DFT results

## a Ge dangling bond (backed by two Si and one Ge) with added H near the interface of SiO2 on relaxed Si0.5Ge0.5(001), 0.6 Å into the Si0.5Ge0.5 from interface 2
HSE06 results
remark: one site in one model; shallow levels aren't counted; a lower structure may be missing
stable charge across the gap of Si0.5Ge0.5: 0.00 e